First-principles data

With PET-OMat-S (machine-learned potential), we obtain for TiPdGe (space group F-43m) a Voigt–Reuss–Hill shear modulus of 55.39 GPa, an E_Hill of 146.2 GPa, a relative energy E_rel (reference: Pnma structure) of 85.80 meV per atom, a ν (Hill average) of 0.320, a polycrystalline longitudinal sound velocity of 5.415 km/s and a transverse sound velocity vt of the polycrystalline aggregate of 2.788 km/s.
With MACE-MPA-0 (machine-learned potential), we obtain for MgHgSn2O6 (space group R3, No. 146) a Voigt–Reuss–Hill shear modulus of 45.79 GPa, an E_Hill of 122.9 GPa, an elastic stiffness coefficient c11 of 244.8 GPa, an elastic stiffness coefficient c12 of 117.1 GPa, an elastic stiffness coefficient c13 of 72.40 GPa and an elastic stiffness coefficient c33 of 179.7 GPa.